First-principles data

| formula | method | remark | result |
|---|---|---|---|
| cyclo-[CH(SiI2)CHCHCHCH] on Si-terminated Mo3Si(110) | rev-vdW-DF2 | - | shortest adsorbate-to-substrate I–Mo bond distance 3.09 Å; shortest adsorbate-to-substrate Si–Mo bond distance 2.47 Å; shortest silicon-silicon bond from adsorbate to surface 2.93 Å; shortest adsorbate-to-substrate C–Mo bond distance 2.22 Å; shortest adsorbate-to-substrate C–Si bond distance 1.95 Å; largest I-Si bond length inside the adsorbate 2.73 Å |
| Al(CH3)3I adsorbate on Mo(110) | rev-vdW-DF2 | an adsorbate has partly split; a pose with a barely broken bond is lower; some starts fell apart, so it may be short-lived | shortest adsorbate-to-substrate I–Mo bond distance 2.86 Å; largest Al-C bond length inside the adsorbate 1.98 Å; length of the Al–I bond in the adsorbed state 3.19 Å |